DFT results

| crystal | system | method | remark | reactive adsorption energy relative to the gas-phase molecule (negative = exothermic) [eV] |
|---|---|---|---|---|
| H2Se adsorbed on bare monoclinic HfO2(-111) | coverage 0.76 per nm², reacted: split into SeH (on Hf) and H (on O), 1 Se-H bond opened | HSE06-D3//r2SCAN+rVV10 | not checked against measurements; other products may be lower | -2.13 |
| WF6 on GaN(10-10) with full OH coverage of the top Ga atoms and full H coverage of the top N atoms (one per atom) | coverage 1.01 per nm², reacted: WOF6 (with O from the surface, on Ga) | r2SCAN+rVV10 | not checked against measurements; other products may be lower | -1.51 |
| trisilylamine adsorbed on hydroxylated bixbyite In2O3(111), with 3.4 bridging OH per nm² | coverage 0.56 per nm², reacted: split into Si3NH8 (on O) and H (on O), 1 Si-H bond opened | rev-vdW-DF2//r2SCAN+rVV10 | not checked against measurements; electrons probably enter the slab's conduction band, so it's sensitive to the cell and method; other products may be lower | -2.43 |
| O3 adsorbed on H-terminated Ge(110), with one H on each top Ge atom | coverage 0.74 per nm², reacted: split into O2 (on Ge) and O (on Ge), 1 O-O bond opened | RPBE-D3//r2SCAN+rVV10 | not checked against measurements; other products may be lower | -3.74 |